First-principles data

We ran PBEsol on U4Pd3PtAu16 [P-43m] and found that its magnetic moment is 0.4 μB per atom.
We ran r²SCAN+rVV10 on the (001) surface of Nb4CrN5 [I4/m] (6.5 Å film) and found that its magnetic moment is 0.3 μB per atom.
When Sr2CuCrO3S [P4/nmm] is calculated with PBEsol, the magnetic moment is 0.4 μB per atom.
We ran HSE06 on IrCo4Pt [P-3m1] and found that its magnetic moment is 1.5 μB per atom.
We ran PBEsol on CoCu2 (0 0 1) [P2/m] (thickness t = 18.5 Å) and found that its magnetic moment is 0.5 μB per atom.
We ran r²SCAN on the (001) surface of IrCo2 [C2/m] (5.8 Å film) and found that its magnetic moment is 1.5 μB per atom.
We ran HSE06 on half-Heusler MnRhSb (1 1 0) (thickness t = 10.6 Å) and found that its magnetic moment is 1.4 μB per atom.
We ran HSE06 on Zn3NiO4 [Cmmm] (remark: not the ground state) and found that its magnetic moment is 0.2 μB per atom.
When Cu2NiO3 (0 1 0) [Pmmn] (thickness t = 18.7 Å) is calculated with PBEsol+SOC (remark: not the ground state), the magnetic moment is 0.3 μB per atom.
We ran HSE06 on MnFePdNi (11-20) [P3m1] (thickness t = 5.1 Å) and found that its magnetic moment is 2.0 μB per atom.
We ran r²SCAN on CoCuAl3 (11-20) [R3m] (thickness t = 8.2 Å) and found that its magnetic moment is 0.3 μB per atom.
When Co5Cu2 (11-20) [R-3m] (thickness t = 3.7 Å) is calculated with r²SCAN, the magnetic moment is 1.4 μB per atom.
When quaternary Heusler MnRhCoSn (1 1 0) (thickness t = 6.4 Å) is calculated with PBEsol, the magnetic moment is 1.1 μB per atom.
We ran HSE03 on BaGd2PdO5 [P4/mbm] and found that its magnetic moment is 1.6 μB per atom.
When RuCoNi2 (11-20) [R-3m] (thickness t = 7.6 Å) is calculated with HSE06, the magnetic moment is 1.3 μB per atom.
We ran TASK on CrIr6Pd [P4/mmm] (remark: doubtful) and found that its magnetic moment is 0.0 μB per atom.
When Rh2Ni3 (0 0 1) [Immm] (thickness t = 6.4 Å) is calculated with r²SCAN+rVV10, the magnetic moment is 1.0 μB per atom.
We ran HISS on YFe2BSi (1 0 0) [I4mm] (thickness t = 7.4 Å) and found that its magnetic moment is 0.9 μB per atom.
When FePt2Ni (1 0 0) [I-4m2] (thickness t = 5.6 Å) is calculated with r²SCAN, the magnetic moment is 1.2 μB per atom.
We ran r²SCAN+rVV10 on Y2CrMnO6 (0 1 0) [P21/c] (thickness t = 11.3 Å) (remark: not the ground state) and found that its magnetic moment is 0.7 μB per atom.
When MnCo5Zn2 [I4/mmm] is calculated with PBEsol, the magnetic moment is 1.1 μB per atom.
When the (001) surface of Pt2Ni5 [I4/mmm] (12.0 Å film) is calculated with r²SCAN, the magnetic moment is 0.6 μB per atom.
When MnGa2O4 [Fd-3m] is calculated with r²SCAN (remark: not the ground state), the magnetic moment is 0.7 μB per atom.
We ran r²SCAN on SrCrMn2F8 (1 0 0) [Cmmm] (thickness t = 7.0 Å) (remark: not the ground state) and found that its magnetic moment is 1.2 μB per atom.
We ran HSE06+D3 on a nanosheet of MgMoF6 [C2/m] (1 monolayer) and found that its magnetic moment is 0.2 μB per atom.
When MnPtF6 (10-10) [R-3] (thickness t = 6.0 Å) is calculated with PBEsol (remark: not the ground state), the magnetic moment is 0.5 μB per atom.
When CuSO4 (1 0 1) [P-42c] (thickness t = 7.9 Å) is calculated with HSEsol, the magnetic moment is 0.2 μB per atom.
When FeZn2 (1 1 0) [I4/mmm] (thickness t = 9.1 Å) is calculated with LDA, the magnetic moment is 0.8 μB per atom.
We ran HSE06 on the (110) surface of ScHfRhCo [F-43m] (4.5 Å film) and found that its magnetic moment is 0.2 μB per atom.
When Mg2Cr2O7 (1 1 0) [C2/m] (thickness t = 9.9 Å) is calculated with r²SCAN, the magnetic moment is 0.2 μB per atom.
When the (11-20) surface of CoPt2Cu [R3m] (5.3 Å film) is calculated with HSE06, the magnetic moment is 0.6 μB per atom.
When Ir3Co (1 0 0) [Imm2] (thickness t = 6.7 Å) is calculated with r²SCAN, the magnetic moment is 0.9 μB per atom.